Simulation summary

Task: estimate the r2SCAN on r2SCAN+rVV10 geometries result for a Cl atom (in Cl2H2NZr; bonded to Zr; one of 2 alike) of the adsorbed product of the step O-ZrCl3* + NH3 → O-ZrCl2(NH2)* + HCl (earlier: ZrCl4 binds at O-H and loses Cl as HCl) on α-cristobalite SiO2(101) with 4.9 single silanols per nm² (coverage 0.61 per nm²) (remark: the product may have lower forms).
Answer: ground-state Bader charge of Cl -0.61 e, final-state Bader charge of Cl, including the core-hole charge 0.10 e, adsorbate's uptake of Bader electrons in response to core ionisation (overstates the charge transfer) 0.16 and range of initial-state Cl 2p3/2 core-level shifts among like atoms (max − min) 0.14 eV

Task: estimate the r2SCAN on r2SCAN+rVV10 geometries result for a Cl atom (in Cl2Si; bonded to Si, and to Ru of the surface) of reacted SiCl4 (split into Cl2Si (on O and Ru) and 2 × Cl (on Ru)) on Ru(0001), with a quarter layer of O in hcp hollows (2×2) (coverage 0.99 per nm²) (remark: other products may be lower).
Answer: ground-state Bader charge of Cl -0.65 e, final-state Bader charge of Cl, including the core-hole charge -0.06 e and adsorbate's uptake of Bader electrons in response to core ionisation (overstates the charge transfer) 0.67

Task: estimate the r2SCAN on r2SCAN+rVV10 geometries result for a Cl atom (in Cl2HHfO; bonded to Hf; accepting an H bond from O; Cl-Hf 2.43 Å) of the adsorbed product of the step O-HfCl3* + H2O → O-HfCl2(OH)* + HCl (earlier: HfCl4 binds at O-H and loses Cl as HCl) on hydroxylated (0001) surface of α-Al2O3 with a bridging OH density of 15.3 nm⁻² (coverage 0.73 × 10¹⁴ cm⁻²) (remark: the product may have lower forms).
Answer: ground-state Bader charge of Cl -0.70 e, final-state Bader charge of Cl, including the core-hole charge 0.07 e and adsorbate's uptake of Bader electrons in response to core ionisation (overstates the charge transfer) 0.17

Task: estimate the r2SCAN on r2SCAN+rVV10 geometries result for a Cl atom (in Cl4Ta; bonded to Ta; one of 2 alike) of the adsorbed product of the step O-H* + TaCl5 → O-TaCl4* + HCl on hydroxylated (-111) face of monoclinic-phase HfO2 bearing 2.3 terminal and 2.3 bridging OH groups per square nanometer (coverage 0.76 × 10¹⁴ cm⁻²) (remark: the product may have lower forms).
Answer: ground-state Bader charge of Cl -0.55 e, final-state Bader charge of Cl, including the core-hole charge 0.11 e, adsorbate's uptake of Bader electrons in response to core ionisation (overstates the charge transfer) 0.28 and range of initial-state Cl 2p3/2 core-level shifts among like atoms (max − min) 0.10 eV

Q: What does r2SCAN on r2SCAN+rVV10 geometries give for a Cl atom (bonded to H, and to Mo of the surface) of intact adsorbed HCl on pristine Mo(110) (coverage 0.89 × 10¹⁴ cm⁻²) (remark: at best metastable, as a reacted form is lower)?
A: The ground-state Bader charge of Cl is -0.38 e, the final-state Bader charge of Cl, including the core-hole charge is 0.03 e and the adsorbate's uptake of Bader electrons in response to core ionisation (overstates the charge transfer) is 0.66.

Task: estimate the r2SCAN on r2SCAN+rVV10 geometries result for a Cl atom (bonded to Ti of the surface; one of 3 alike) of reacted Si2Cl6 (split into Cl2Si2 (on Si and Ti), 3 × Cl (on Ti) and Cl (on Si and Ti)) on bare (001) surface of C54-TiSi2 (coverage 0.64 × 10¹⁴ cm⁻²) (remark: the thin slab distorts; the surface is metastable, as it has a lower form; other products may be lower).
Answer: ground-state Bader charge of Cl -0.61 e, final-state Bader charge of Cl, including the core-hole charge -0.02 e, adsorbate's uptake of Bader electrons in response to core ionisation (overstates the charge transfer) 0.59 and range of initial-state Cl 2p3/2 core-level shifts among like atoms (max − min) 0.06 eV

Q: What does r2SCAN on r2SCAN+rVV10 geometries give for a Cl atom (bonded to 3 Cu of the surface) of reacted SiCl4 (split into Cl3Si (on Cu) and Cl (on Cu)) on pristine Cu(111) (coverage 1.14 × 10¹⁴ cm⁻²) (remark: other products may be lower)?
A: The ground-state Bader charge of Cl is -0.53 e, the final-state Bader charge of Cl, including the core-hole charge is -0.02 e and the adsorbate's uptake of Bader electrons in response to core ionisation (overstates the charge transfer) is 0.56.

Q: What does r2SCAN on r2SCAN+rVV10 geometries give for a Cl atom (bonded to Ni and 2 Al of the surface) of reacted PCl3 (split into P (on Al and Ni) and 3 × Cl (on Al and Ni)) on bare NiAl(110) (coverage 1.08 per nm²) (remark: other products may be lower)?
A: The ground-state Bader charge of Cl is -0.77 e, the final-state Bader charge of Cl, including the core-hole charge is -0.14 e and the adsorbate's uptake of Bader electrons in response to core ionisation (overstates the charge transfer) is 0.44.